Simulation summary

Task: estimate the RPA@r2SCAN result for CaMgO2 [Pmmn].
Answer: energy of formation -3.06 eV/atom

Q: What does PBEsol give for InAl3N3As [P3m1, trigonal]?
A: The energy of formation is -0.60 eV/atom.

Q: What does HSE06 give for Ba3Al2In4 [C2/m, monoclinic]?
A: The energy of formation is -0.43 eV/atom.

Q: What does SOGGA11 give for RuPd3Ge4 [Pm, monoclinic] (remark: doubtful: it includes the strain energy of another functional's geometry)?
A: The energy of formation is -0.50 eV/atom.

Task: estimate the PBEsol result for Cd2Al2SiGeO8F2 [C2, monoclinic].
Answer: energy of formation -2.40 eV/atom

Task: estimate the r2SCAN+D3(BJ) result for Mg2TeCl2 [P-3m1, trigonal].
Answer: energy of formation -1.63 eV/atom

Q: What does PET-MAD-S 1.6 (machine-learned potential) give for Mg5ZnS4TeSe [Pm, monoclinic]?
A: The energy of formation is -1.41 eV/atom.

Q: What does PBEsol give for FeCo2Pt [P4/mmm, tetragonal]?
A: The energy of formation is -0.08 eV/atom.

Q: What does MACE-MPA-0 (machine-learned potential) give for MgCdZn2O4 [Pmm2, orthorhombic]?
A: The energy of formation is -1.74 eV/atom.

Task: estimate the PBEsol result for VIn4 [Im-3m, cubic].
Answer: energy of formation 0.07 eV/atom

Task: estimate the PBEsol result for Cu2Cd3Sn [Cmmm].
Answer: energy of formation 0.15 eV/atom

Q: What does PBEsol give for Ba4AsO6 [R-3c, rhombohedral]?
A: The energy of formation is -2.29 eV/atom.

Q: What does optB88-vdW give for C16H15 [P-1, triclinic] (remark: doubtful: it includes the strain energy of another functional's geometry)?
A: The energy of formation is -0.09 eV/atom.

Task: estimate the PBEsol result for FePt2Rh [I-4m2, tetragonal].
Answer: energy of formation -0.12 eV/atom

Task: estimate the r2SCAN+rVV10 result for Sc4PtNi2Sn [R-3m, rhombohedral].
Answer: energy of formation -0.72 eV/atom

Task: estimate the PBEsol result for Co3Pt2Cu2 [C2/m, monoclinic].
Answer: energy of formation 0.00 eV/atom

Task: estimate the r2SCAN result for In7P4As3 [R3m, rhombohedral] (R3m chemical order, 14% hetero-pairs).
Answer: energy of formation -0.37 eV/atom

Q: What does SevenNet-0 (machine-learned potential) give for LaPt2Al2 [P4/nmm]?
A: The energy of formation is -1.14 eV/atom.

Task: estimate the rSCAN result for Ru4Si3Ge [R3] (remark: doubtful: it includes the strain energy of another functional's geometry).
Answer: energy of formation -0.53 eV/atom

Q: What does LDA give for Mg5RhAg [P4/mmm, tetragonal]?
A: The energy of formation is -0.22 eV/atom.

Task: estimate the PBEsol result for NbRu2CoAl2 [Pmma, orthorhombic].
Answer: energy of formation -0.52 eV/atom

Q: What does r2SCAN+SOC give for Cs2CaCu2S4 [C2/m, monoclinic]?
A: The energy of formation is -1.13 eV/atom.

Q: What does SevenNet-0 (machine-learned potential) give for Mg2AgGaSeS3 [Cm, monoclinic]?
A: The energy of formation is -0.93 eV/atom.

Task: estimate the SCAN+rVV10 result for ScSbTe [P4/nmm].
Answer: energy of formation -0.96 eV/atom

Q: What does LDA give for ZrMoSi [Pnma] (remark: doubtful: it includes the strain energy of another functional's geometry)?
A: The energy of formation is -0.75 eV/atom.

Task: estimate the LDA result for AuCo5Sn6 [P-3m1, trigonal] (remark: doubtful).
Answer: energy of formation -0.16 eV/atom

Task: estimate the TM result for Fe4Ga3Ge [P4/mmm, tetragonal] (remark: doubtful: it includes the strain energy of another functional's geometry).
Answer: energy of formation -0.14 eV/atom

Q: What does N12 give for Al5P2AsSb2 [R3m, rhombohedral] (R3m chemical order, 21% hetero-pairs) (remark: doubtful: it includes the strain energy of another functional's geometry)?
A: The energy of formation is -0.20 eV/atom.

Q: What does GAM give for Mg5AgIn [P4/mmm, tetragonal]?
A: The energy of formation is 0.14 eV/atom.

Task: estimate the PET-OMat-S (machine-learned potential) result for ReMoP2 [P63/mmc].
Answer: energy of formation -0.40 eV/atom

Q: What does PBEsol give for BaPdLiGa [R3m, rhombohedral]?
A: The energy of formation is -0.50 eV/atom.

Q: What does r2SCAN give for ordered Na0.25Li0.75O [P-1, triclinic] (P-1 chemical order, 56% hetero-pairs) (remark: doubtful: a label or description may not fit the structure that was computed)?
A: The energy of formation is -1.46 eV/atom.